{"formula": "AgCuF6", "sg": "R-3, rhombohedral", "case": "+2.4% biaxial strain in the (11-20) plane", "xc": "DFT (PBEsol)", "remark": "doubtful: two programs disagree under PBEsol", "calculated band gap [eV]": 0.1}
{"formula": "Nb2RuN", "sg": "P-6m2", "xc": "hybrid DFT (HSE06)", "calculated band gap [eV]": 0.0}